aminated monoclinic HfO2(001), with 3.8 bridging NH2 and 3.8 bridging OH per nm², band of the rock of NH2 bonded to two Hf (4 modes per cell), 1.1 nm² cell by r2SCAN+rVV10 (remark: such values missed their lab check in r2SCAN+rVV10) -> intensity-weighted centroid of the harmonic frequencies 584 cm⁻¹, ω_harm (D in place of H) 468 cm⁻¹
Hhfac adsorbed on Ir(111), Hhfac: hexafluoroacetylacetone (enol) by rev-vdW-DF2 (remark: this method missed its lab check) -> adsorption energy ΔE_ads (exothermic negative) -1.72 eV, formation energy (gas-phase reference states: H₂O, CH₄, HF, H₂) 8.03 eV
amorphous In-Ga-Zn oxide (In:Ga:Zn = 1:4:1), O atom (bonded to 1 In, 1 Ga and 2 Zn; 2.62 Å from the defect) at interstitial H (charge -1; as H on metal; nearest metals Ga at 1.6 Å, Zn at 2.5 Å, Ga at 2.7 Å, In at 2.9 Å and In at 3.3 Å) by LAK on r2SCAN geometries (remark: such values missed their lab check; a learned potential made the glass; usually not the lowest form at this charge) -> ¹⁷O QCC (C_Q) -3.13 MHz
the gas-phase reaction InMe2(SiCl3) → InMe2 + SiCl3 by PBE0-D3(BJ) (remark: not checked against measurements) -> BDE at 298 K 263.8 kJ/mol, reaction entropy at 298 K and 1 bar 159 J/(mol K)
amorphous Ga-Zn-O with Ga:Zn = 1:2, Ga atom (with a share of the trapped electrons; neighbours O at 1.92, 1.92 and 1.97 Å; nearest metal Zn at 2.57 Å; 1.65 Å from the defect) at an O vacancy (charge 0; the missing O was bonded to 1 Ga and 3 Zn; nearest metals Zn at 1.5 Å, Ga at 1.7 Å, Zn at 2.0 Å, Zn at 3.1 Å and Zn at 3.2 Å) by HSE06 ΔSCF on r2SCAN geometries (remark: not checked against measurements; a learned potential made the glass) -> ΔE_B(Ga 2p) with respect to the pristine-film Ga average -0.51 eV
clean Co(0001), C atom (in CH3; bonded to 3 H, and to 3 Co of the surface; one of 2 alike) of reacted GaMe3 (split into CH3Ga (on Co) and 2 × CH3 (on Co)), at a coverage of 1.19/nm² by RPBE ΔSCF on r2SCAN+rVV10 geometries (remark: its lab check passed, but had no case like this; other products may be lower) -> binding energy of the C 1s photoemission line (zero at the Fermi level, calibrated using one measured line) 283.95 eV
CH₃CH₂CH₂* → CH₃CHCH₂* + H* step on the Al-terminated γ-TiAl(110) slab by harmonic transition-state theory on RPBE//rev-vdW-DF2 -> log10 of the forward rate coefficient in s⁻¹ at 200 °C 1.0, log10 of the forward rate coefficient in s⁻¹ at 300 °C 3.0, log10 of the forward rate coefficient in s⁻¹ at 400 °C 4.5, log10 of the reverse rate constant in s⁻¹ at 300 °C, per site at unit coverages 3.3
gas-phase ligand exchange Al(CH3CH(CH3)O)(CH3)2 + SiH3N(CH3)2 → Al(CH3CH(CH3)O)(N(CH3)2)(CH3) + SiH3CH3 by transition-state theory with Eckart tunneling on ωB97M-V//ωB97X-D3(BJ) (remark: not checked against measurements) -> common logarithm of the limiting high-pressure reaction probability per collision at 100 °C -10.5, common logarithm of the limiting high-pressure reaction probability per collision at 200 °C -10.1, common logarithm of the limiting high-pressure reaction probability per collision at 300 °C -9.7, common logarithm of the limiting high-pressure reaction probability per collision at 400 °C -9.5
regular network Zr-O bond near the interface of a-SiO₂ with an a-ZrO₂ overlayer, 2.1 Å into the amorphous ZrO2 from interface 1, total charge 0, reaction: Zr-O + H2O → Zr-OH + H-O by r2SCAN+rVV10 (remark: one path at one site in one model; the bonds that change differ from those named; an end point may not be fully relaxed; may include a change elsewhere in the stack; the path dips below its end; not checked against measurements) -> energy of reaction (final minus initial state) 1.27 eV
Si-Ge bond oxidation in an aqueous medium with HO₂⁻ as the oxidant (SiGe represented by a SiH(GeH₃)(SiH₃)-GeH₃ cluster), 3 additional explicit water molecules, 1 M etchant, stepwise oxidation by ωB97M-V/SMD//B3LYP-D4 (remark: this method missed its lab check; the change with temperature is unreliable; ωB97M-V's barriers for Ge and SiGe are far above those from measured etch rates) -> Gibbs free energy of activation ΔG‡ at 80 °C for the greatest climb from the reactants or any previously reached minimum 62.2 kJ/mol, log10(k_Eyring/s⁻¹) per bond at 80 °C with 1 mol/L etchant 3.7
HfCp(NMe2)3 adsorbed on bare AlN(10-10), coverage 0.59 per nm², reacted: split into HfC9H17N2 (on Al and N) and C2H6N (on Al), 1 Hf-N bond opened by HSE06-D3//r2SCAN+rVV10 (remark: not checked against measurements; other products may be lower) -> ΔE_ads, reactive, from the gas phase (exothermic < 0) -5.66 eV
PbTiO₃(001) thin-film capacitor (polar tetragonal P4mm phase) with Ir-terminated IrAl(001) electrodes at zero bias (short circuit), thickness 17 cation planes, terminated by PbO, IrAl in the CsCl structure strained to match the ferroelectric, abrupt junctions, single-domain state by spin-polarized r2SCAN+rVV10 on geometries relaxed without spin (remark: the same calculation in r2SCAN+rVV10 missed its lab check; the electrode is strained by up to 8.3%; sensitive to the k-mesh; includes any change in the interface's bonding) -> n-type SBH difference between polarization states (away from minus toward the electrode) -0.01 eV
orthorhombic Y₃Cu₄Si₄ (#71), crystal structure from r²SCAN, cell edges a, b, c in order of increasing length by HSE06 + Boltzmann transport with a constant mean free path (remark: the same calculation in r2SCAN missed its lab check; so anisotropic that a polycrystal's value can lie far from the mean) -> ordinary low-field Hall coefficient R_H for B ∥ a at 295 K (negative for electrons) 2.17 ×10⁻¹⁰ m³/C, low-field ordinary Hall constant at 295 K for a field applied along the b direction (positive if hole-like) 7.59 ×10⁻¹⁰ m³/C, ordinary part of the weak-field Hall coefficient at 295 K for H//c (R_H < 0 if electron-like) 11.7 ×10⁻¹⁰ m³/C, 295 K ordinary Hall coeff. (low field, avg. over directions, − for electrons, + for holes) 7.16 ×10⁻¹⁰ m³/C
Si-terminated bare CoSi₂(111) surface (outermost trilayer Si-Co-Si), N atom (bonded to N) of intact adsorbed N2, at a coverage of 0.91/nm² by r2SCAN on r2SCAN+rVV10 geometries -> Bader effective charge of nitrogen in the ground state 0.29 e, final-state Bader charge of N, including the core-hole charge -0.59 e, core-hole-induced increase in the adsorbate's Bader electron count (overestimates CT) 0.99
aqueous cleavage of the Ge-N bond of Ge(OH)3-NHGeH3 (a cluster model of germanium oxynitride) by acid hydrolysis with H3O⁺, extra explicit waters: 3, etchant: 1 M, mechanism: associative by PBE0-D3(BJ)/SMD//B3LYP-D4 (remark: this method missed its lab check) -> Gibbs free energy of activation ΔG‡ at 25 °C for the greatest climb from the reactants or any previously reached minimum 43.5 kJ/mol, log10(k_Eyring/s⁻¹) per bond at 25 °C with 1 mol/L etchant 5.2
amorphous SiO2 with 4.1 F per nm², surface Si atom (bonded to F and 3 O, and to N of the adsorbate; 1.4 Å below the adsorbate-free surface's top heavy atom) beside intact adsorbed pyridine, coverage 0.69 per nm² by r2SCAN ΔSCF on r2SCAN+rVV10 geometries (remark: its lab check passed, but had no case like this; one small patch, and a learned potential made the glass; the surface is metastable, as it has a lower form) -> Si 2p3/2 core-level binding energy (CLBE, from the surface's pre-adsorption vacuum level, aligned to one measured peak) 109.47 eV, Si 2p3/2 chemical shift referenced to the substrate's own Si 2p3/2 line -0.04 eV, Si 2p3/2 initial-state shift vs. the substrate line 0.08 eV, ΔBE_final(Si 2p3/2) vs. substrate peak -0.12 eV
N(CH₃)₂(ads) layer on C49-TiSi₂(021) (Si-term., a < c < b), supercell area of 1.36 nm² by rev-vdW-DF2 -> Φ(θ = 0.7 nm⁻²) 4.46 eV, mean Bader partial charge summed over each adsorbate, at 0.7 adsorbates per square nanometer -0.75 e, Φ(θ = 1.5 nm⁻²) 4.03 eV, mean Bader partial charge summed over each adsorbate, at 1.5 adsorbates per square nanometer -0.76 e, Φ(θ = 2.2 nm⁻²) 3.82 eV, mean Bader partial charge summed over each adsorbate, at 2.2 adsorbates per square nanometer -0.75 e
reaction AlH(iPr-amd)* → Al(iPr-amd)* + H* on Al/Ni-terminated NiAl(110), iPr-amd: N,N'-diisopropylacetamidinate by harmonic transition-state theory on RPBE//rev-vdW-DF2 -> log10 of the forward rate coefficient in s⁻¹ at 200 °C 12.1, log10 of the forward rate coefficient in s⁻¹ at 300 °C 12.3, log10 of the forward rate coefficient in s⁻¹ at 400 °C 12.4, log10 of the reverse rate constant in s⁻¹ at 300 °C, per site at unit coverages 11.3
isolated neutral Li–Cs atom pair, ΔE = E_pair − ΣE_atom, lowest electronic state identified by scalar-relativistic ωB97M-V (remark: not checked against measurements) -> interaction energy at a separation of 1.4 Å 13.21 eV, interaction energy at a separation of 1.5 Å 9.565 eV, interaction energy at a separation of 1.6 Å 6.962 eV, interaction energy at a separation of 1.8 Å 3.798 eV, interaction energy at a separation of 2 Å 2.161 eV, interaction energy at a separation of 2.2 Å 1.218 eV
bare Cu(111) surface versus a methylated amorphous SiO₂ surface used to model SiOCH, with 2.8 Si-CH₃ and 1.4 OH per nm², initial uptake of (diisopropylamino)silane with no inhibitor, under 10 Pa of precursor by transition-state theory on r2SCAN+rVV10 (no better than guessing on published processes) (remark: this method missed its lab check on sticking probabilities; first steps on ideal surfaces, not a film's selectivity; one patch of a glass that a learned potential made; the slab may have a lower form; this approach missed its lab check on selectivity; uptake on Cu(111) may be too high) -> lg of the substrate-to-substrate uptake rate ratio, Cu(111) divided by SiOCH, T = 150 °C 3.5, lg of the substrate-to-substrate uptake rate ratio, Cu(111) divided by SiOCH, T = 250 °C 4.1, lg of the substrate-to-substrate uptake rate ratio, Cu(111) divided by SiOCH, T = 350 °C 4.6
the gas-phase insertion GeCl4 + SiH2 → GeCl3SiH2Cl by ωB97X-D3(BJ) -> reacting Ge-Cl bond length in reactant 1 2.11 Å, BO_Mayer(Ge–Cl) of the reacting bond in reactant 1 1.12, atomic charge of Ge in the first reactant from Hirshfeld population analysis 0.42 e
gaseous BF3(NCMe)⁻, doublet, anion of: (acetonitrile)trifluoroboron by ωB97X-D3(BJ) -> zero-point energy correction 1.571 eV
isolated neutral O–Os atom pair, ΔE = E_pair − ΣE_atom, lowest electronic state identified by scalar-relativistic Hartree-Fock (remark: not checked against measurements; lacks spin-orbit coupling, which matters here) -> interaction energy at a separation of 1.4 Å 2.554 eV, interaction energy at a separation of 1.5 Å 0.132 eV
cubic Rh (#225), Cl interstitial migration, at the highest-energy saddle point for 3D diffusion, Cl coordinated by 7 Rh by r2SCAN -> lower Cl vibrational frequency ħω normal to the jump path in a rigid host lattice 61 meV, ħω of Cl (stiffer of two modes perpendicular to the path, fixed host) 61 meV
gas-phase reaction SiH₂Cl₂ + (CH₃)₃CNH₂ → SiH₂ClNHC(CH₃)₃ + HCl by transition-state theory with Eckart tunneling on r2SCAN-D4//ωB97X-D3(BJ) (remark: the same calculation in ωB97M-V missed its lab check on rates) -> log10 k at 100 °C (high-pressure limit, k in cm³ molecule⁻¹ s⁻¹) -16.2, log10 k at 200 °C (high-pressure limit, k in cm³ molecule⁻¹ s⁻¹) -16.0, log10 k at 300 °C (high-pressure limit, k in cm³ molecule⁻¹ s⁻¹) -15.8, log10 k at 400 °C (high-pressure limit, k in cm³ molecule⁻¹ s⁻¹) -15.7
dissociative electron attachment to gas-phase InF(OH) yielding F⁻ and In(OH) by CCSD(T)//ωB97X-D3(BJ) (remark: not checked against measurements) -> 0 K thermochemical limit for the reaction -0.55 eV
a-InGaZnO (In:Ga:Zn = 1:2:1), O atom (bonded to 2 Ga and 1 Zn; 2.97 Å from the defect) at interstitial H (charge -1; as H on metal; nearest metals Zn at 1.6 Å, In at 2.2 Å, Ga at 2.2 Å, Ga at 3.3 Å and Zn at 3.6 Å) by r2SCAN (remark: not checked against measurements; a learned potential made the glass; usually not the lowest form at this charge; includes a lasting rearrangement of the glass; without the cell's charged background, about 0.2 eV higher per unit of positive charge; with the core hole its sign may differ) -> initial-state ΔBE(O 1s) vs. the O mean in the defect-free film 0.21 eV, initial-state O 1s core-level shift (CLS) from the same atom's binding energy in the pristine structure 0.33 eV
clean Pt(111), reaction MoCl5 → MoCl4* + Cl* at a full inhibitor layer of 3-hexyne (bound by hexyne → C6H9* + ½ H2; 3.0 per nm²), less one molecule per cell,, surface cell area 1.67 nm² by r2SCAN+rVV10 (remark: not checked against measurements; an unconfirmed saddle) -> ΔE_TS (vs. separated reactants) -1.49 eV, activation barrier relative to the adsorbed state 0.59 eV, inhibitor-induced shift in transition-state energy (inhibited minus uninhibited surface, each at its best site) 1.62 eV
free-standing (100) slab of polar orthorhombic (Pca21) ZrO₂ with 6 cation layers, polar axis: c, biaxial strain: +3%, adsorbates: none by r2SCAN+rVV10 (remark: not checked against measurements; it may have no barrier to the lower form; only metastable) -> surface stress along the 5.21 Å cell edge (tensile positive) -3.04 N/m, surface stress ⊥ 5.21 Å cell edge (+ tensile, − compressive) -3.49 N/m, absolute off-diagonal component of the surface stress tensor, with one axis along the 5.21 Å cell edge 0.83 N/m
Cu₂O(100) with 5.6 bridging OH per 100 Å² (model for the native oxide on copper), reaction C4H12NOSi* + H* → C4H13NOSi at a full inhibitor layer of bis(dimethylamino)dimethylsilane (bound by SiMe2(NMe2)2 + H* → SiC4H12N* + C2H7N; 1.4 per nm²), surface cell area 1.43 nm² by optB88-vdW//r2SCAN+rVV10 (remark: r2SCAN+rVV10 missed its lab check on layers' densities and losses; a higher saddle may lie on the way; the saddle may be that of another motion) -> energy barrier to reaction 2.07 eV
bare W(110), reaction Mo(cht)(CO)3 → C10H7MoO3* + H* (by C-H scission; Mo(cht)(CO)3 = tricarbonyl(cycloheptatriene)molybdenum) at a full inhibitor layer of 3-hexyne (bound by hexyne → C6H9* + ½ H2; 3.4 per nm²), less one molecule per cell,, 1.48 nm² cell by r2SCAN+rVV10 (remark: not checked against measurements; no path to this product was searched; other bonds change too) -> reaction energy from the separated reactants to the adsorbed products -3.52 eV
clean Ru(0001), band of the Mo-Cl stretch of Cl bonded to Mo and Ru (mixed with the Ru-Cl stretch of Cl bonded to Mo and Ru; one mode per cell) at the reacting site after the step MoO2Cl2 → MoOCl2* + O*, 1.0 nm² surface cell by r2SCAN+rVV10 (remark: the product may have lower forms) -> average length of the bonds undergoing the stretching vibration 2.388 Å, longitudinal Cartesian force constant between the bonded atoms 7.2 eV/Å², share of the assigned vibration in the band 60 %